Simulation summary

SrPbTi2O6 in Fm-3m, No. 225 | MACE-MPA-0 (machine-learned potential) (remark: doubtful: the cell and its end members may not have kept one structure) | energy of mixing from SrTiO3 and PbTiO3 in the Pm-3m structure -11.32 meV/atom